DFT results

an O vacancy with added 2 F near the interface of amorphous Al2O3 on amorphous InGaZnO4 (2.0 Å into the amorphous Al2O3 from interface 2) was studied in r²SCAN (remark: one site in one model; shallow levels aren't counted), where its charge state stable throughout the band gap of amorphous InGaZnO4 equals 0.00 e.
Within r²SCAN, an O vacancy near the interface of amorphous SiO2 on amorphous InGaZnO4 (model 2) (1.2 Å into the amorphous InGaZnO4 from interface 1, at a site bonded to 1 In + 2 Zn) (remark: one site in one model; shallow levels aren't counted; the defect moves or rebonds away from this site; a nearby site is lower; a lower structure may be missing) is found to have a charge state stable throughout the band gap of amorphous InGaZnO4 of 2 e.